DFT results

* ordered LiBr0.5Cl0.5 (Fd-3m): r2SCAN formation enthalpy -1.96 eV per atom